First-principles data

NaMg5Nb5O17(SO4) (space group P1, no. 1)
functional: r2SCANh
formation energy: -2.74 eV atom⁻¹

Li2MgHfO4 (space group P2/c, no. 13)
functional: an optimally tuned hybrid (PBE-based)
tuned short-range Hartree–Fock exchange fraction: 31.1 %
second central moment of the Wannier function used in the tuning procedure: 0.96 Å²

TlScZr2Se6 (space group P-31m, no. 162)
functional: DFT (r2SCAN)
magnetic moment per atom: 0.00 μ_B/atom

(001) V2ZnN surface (space group Cmcm, no. 63)
functional: DFT (PBEsol)
WF: 4.24 eV

LiIn2AsTeSe (space group Imm2, no. 44)
functional: hybrid DFT (HSE06)
theoretical direct band gap: 1.13 eV
theoretical Eg^SOC: 1.03 eV

Ti3Os4Ge (space group Im-3m, no. 229)
functional: DFT (PBEsol)
magnetic moment per atom: 0.00 μ_B/atom

Ca3Cd2O4(OH)F (space group R-3m, no. 166)
functional: HSE06+D3
theoretical direct band gap: 3.92 eV
theoretical Eg^SOC: 3.92 eV
mass density: 4.92 g/cm³
E_compound − E_competing phases: 41 meV atom⁻¹

TiMn (space group Pm-3m, no. 221)
functional: DFT (r2SCAN)
formation energy: -0.12 eV atom⁻¹

K3CuO2 (space group P41212)
functional: DFT (r2SCAN)
mass density: 2.88 g/cm³
E_compound − E_competing phases: 5 meV atom⁻¹
cohesive energy per atom: 3.21 eV atom⁻¹

(101) chalcopyrite BeSiP2 surface
functional: DFT (r2SCAN)
γ_surf: 1.29 J m⁻²

Ce(CO3)(OH)2 (space group P21, no. 4)
functional: r2SCAN+rVV10
mass density: 4.61 g/cm³
E_compound − E_competing phases: 42 meV atom⁻¹
cohesive energy per atom: 5.48 eV atom⁻¹

Sc3ZrN4 (space group I4/mmm)
functional: DFT (r2SCAN)
V/N: 11.5 A^3/atom

YTaN2 (space group P63/mmc)
functional: DFT (r2SCAN)
mass density: 10.26 g/cm³
E_compound − E_competing phases: 26 meV atom⁻¹
cohesive energy per atom: 7.03 eV atom⁻¹
total density of states (TDOS) at EF: 0.02 per eV per atom

W2Si (space group P42/mnm), dilute Cu solute
functional: DFT (r2SCAN)
dilute heat of solution of Cu: -1.34 eV
ΔH_sol(Cu) at saturation: -1.34 eV
Cu solute misfit volume ΔV: 0.2 Å³
solution enthalpy difference (at saturation minus from the element): 0.00 eV

MoGa3Al12Sb15P (space group R3m, no. 160)
functional: hybrid DFT (HSE06)
theoretical band-gap energy: 0.51 eV

(010) GdCuHg10Se4S8 surface (space group P1, no. 1)
functional: DFT (r2SCAN)
γ_surf: 0.24 J m⁻²